ilmenite-type LiNbO3 (R-3), (11-20) surface, 5.2 Å film | DFT-PBE | electron affinity (EA) 3.36 eV; vs expt.: LiNbO3 (R3c): electron affinity 1.5 eV